First-principles data

crystal, space group, system, theory, remark, result, experiment
trigonal Pb2GeO6, "P321, no. 150", -, r2SCAN meta-GGA, -, volume per atom 12.2 A^3/atom, -
orthorhombic PbMg2O4, "Imma, no. 74", -, r2SCAN meta-GGA, -, volume per atom 12.3 A^3/atom, -
orthorhombic CaZr2O2N2, "Pnma, no. 62", -, rev-vdW-DF2, -, theoretical density 5.23 g/cm3; decomposition energy ΔEd (compound minus competing phases) 41 meV per atom, -
monoclinic Dy6MgSc2HfS14, "P2/m, no. 10", -, r2SCAN+rVV10, -, bulk modulus B0 90 GPa, -
monoclinic RbKZrTe3, "C2/m, no. 12", -, r2SCAN+rVV10, -, E_form -1.21 eV atom⁻¹, -
Ni3PtSi4, P21/m, -, r2SCAN with the coupling to phonons, -, linear specific heat coefficient at the r2SCAN level 6.59 mJ/(mol K²), -
In2Te, P-3m1, -, r2SCAN+rVV10, -, E_form -0.21 eV atom⁻¹, "In2Te (orthorhombic, Pnnm): formation enthalpy -79.9 kJ/mol (298 K)"
GaBO3, R-3c, "temperature: 300, mass of: Ga, mass: 192.0", "Boltzmann equation in PET-MAD, on a structure that the potential relaxed and DFT didn't, with Ga's mass set to 192", -, "wave-like tunneling fraction of κL at 300 K from the Boltzmann transport equation with a machine learning potential and one element's atomic mass altered 2.27 %; relative contribution of four-phonon processes to the scattering of heat-carrying modes at 300 K, from the Boltzmann transport equation with a machine-learned potential and one element's atomic mass modified 4.1 %; Λ50 at 300 K (phonon BTE, MLIP, mass of one element changed) 41.0 nm; κ_lat(300 K) along the a axis from the BTE with MLIP force constants and mass substitution on one element 12.00 W/m·K; κph,b (300 K, BTE with an ML potential, modified mass for one atomic species) 12.00 W/m·K; lattice thermal conductivity along the c axis at 300 K (BTE, machine-learning potential) with the atomic mass of one element changed 14.00 W/m·K", -
cubic Fe2CoNi, "Fm-3m, no. 225", -, r2SCAN meta-GGA, -, net magnetic moment μ 2.21 μB/atom, -
cubic TiTa3Re2C, "Fd-3m, no. 227", -, r2SCAN meta-GGA, -, E_form -0.47 eV atom⁻¹, -
BaIn2P2, R-3m, -, r2SCAN+rVV10, -, theoretical density 5.13 g/cm3; decomposition energy ΔEd (compound minus competing phases) 7 meV per atom; E_coh per atom 3.69 eV atom⁻¹, -
hexagonal MgNi3O7, "P6_3, no. 173", -, HSE06 hybrid DFT, -, calculated minimum vertical gap between the valence and conduction bands 2.61 eV, -
monoclinic SrCa3Al16O28, "P2, no. 3", -, r2SCAN meta-GGA, -, E_form -3.31 eV atom⁻¹, -
WAs2, C2/m, -, r2SCAN meta-GGA, -, theoretical density 10.86 g/cm3; decomposition energy ΔEd (compound minus competing phases) 17 meV per atom; E_coh per atom 4.63 eV atom⁻¹; DOS(EF) 0.35 per eV per atom, -
trigonal W2SiSe4S2, "P-3m1, no. 164", -, r2SCAN+rVV10, -, net magnetic moment μ 0.00 μB/atom, -
cubic K7PuB48, "Pm-3m, no. 221", -, r2SCAN meta-GGA, -, theoretical density 2.92 g/cm3; decomposition energy ΔEd (compound minus competing phases) -5 meV per atom; E_coh per atom 5.62 eV atom⁻¹; DOS(EF) 0.26 per eV per atom, -
tetragonal Ba3SiO5(301) surface, "I4/mcm, no. 140", -, r2SCAN meta-GGA, may be polar, surface energy σ 0.89 J m-2, -
YBi7Mo4O24, P1, -, "Meep, on r2SCAN with the gap of HSE06", -, zone efficiency of a planar lens at 633 nm 54 %, -
trigonal Cu6CdZn5, "P-3m1, no. 164", -, r2SCAN meta-GGA, -, theoretical density 8.71 g/cm3; E_coh per atom 2.71 eV atom⁻¹; DOS(EF) 0.228 per eV per atom, -
trigonal Al2CS, "P-3m1, no. 164", temperature: 300, HSE06+D3, -, "maximum directional lattice thermal conductivity κ_lat at T = 300 K (BTE with HSE06 force constants) 116.56 W/m·K; average lattice thermal conductivity without isotope scattering at 300 K from the Boltzmann transport equation using HSE06 80.93 W/m·K; relative weight of the four-phonon channel in the scattering of phonons that carry heat, from HSE06-based Boltzmann transport at 300 K 3.5 %; thermal-conductivity-weighted median phonon mean free path at 300 K from HSE06 BTE calculations 311.8 nm; a-axis lattice thermal conductivity at 300 K (BTE, HSE06) 116.56 W/m·K; lattice thermal conductivity κb at 300 K from HSE06 BTE calculations 116.56 W/m·K", -
monoclinic ScTa2S6(001) surface, "C2/m, no. 12", -, r2SCAN+rVV10, -, surface energy σ 0.18 J m-2, -
trigonal BeNiO2, "P3m1, no. 156", "temperature: 300, grain: 20", Boltzmann equation in the hybrid HSE06, without scattering by spins, "mean phonon thermal conductivity at 300 K from Boltzmann transport with the HSE06 hybrid functional 13.02 W/m·K; HSE06-BTE phonon thermal conductivity at 300 K, minimised over all directions 11.90 W/m·K; ratio of maximum to minimum directional lattice thermal conductivity at 300 K from the Boltzmann transport equation with HSE06 1.14; average lattice thermal conductivity at 300 K for a grain size of 20 nm (HSE06) 6.5 W/m·K", -
tetragonal SrLa2Mn3Sn3(001) surface, "P4/nmm, no. 129", -, r2SCAN meta-GGA, -, surface energy σ 0.37 J m-2, -
tetragonal AcB4, "P4/mbm, no. 127", -, r2SCAN meta-GGA, -, E_form -0.48 eV atom⁻¹, -
Mg3WN4, Pmn21, -, r2SCAN meta-GGA, -, theoretical density 5.05 g/cm3; decomposition energy ΔEd (compound minus competing phases) -153 meV per atom; E_coh per atom 5.11 eV atom⁻¹, -
tetragonal Be2GeSiN4, "I-4, no. 82", "temperature: 300, bands: hse06, carriers: holes, doping: 19", derived from HSE06 and from r2SCAN's bands fitted to HSE06's (with spin-orbit coupling), -, calculated electronic band gap Eg with SOC included 4.70 eV, -
orthorhombic Ca3LaSi4, "Pmm2, no. 25", -, r2SCAN meta-GGA, -, net magnetic moment μ 0.04 μB/atom, -
Cu5Al9TiS20, Cm, -, r2SCAN meta-GGA, -, E_form -1.00 eV atom⁻¹, -
orthorhombic NiPd4O5, "Cccm, no. 66", -, r2SCAN+U, -, shear modulus G 41 GPa; tensile modulus 114 GPa, -
orthorhombic MoOF3, "Imm2, no. 44", -, r2SCAN+U+rVV10, -, bulk modulus B0 40 GPa, -
orthorhombic Cd4SeS3, "Pmn2_1, no. 31", -, Boltzmann equation in r2SCAN, -, "proportion of κL due to wave-like phonon tunnelling at 300 K (Boltzmann equation, r2SCAN) 1.71 %; lattice thermal conductivity anisotropy ratio κ_max/κ_min at 300 K (BTE, r2SCAN) 1.08; minimum over directions of the lattice thermal conductivity κl at 300 K from r2SCAN Boltzmann transport 7.76 W/m·K; average phonon linewidth-to-frequency ratio at 300 K from the Boltzmann transport equation with r2SCAN 1.59 %; Tr(κL)/3 at 300 K from DFT (r2SCAN) and the Boltzmann transport equation 7.96 W/m·K; direction-averaged κL (r2SCAN, 300 K, 50 nm grains) 2.3 W/m·K", -
tetragonal Zr2O3S, "P4/nmm, no. 129", -, r2SCAN meta-GGA, -, calculated Kane parameter Ep for the transition across the lowest direct bandgap 0.00 eV, -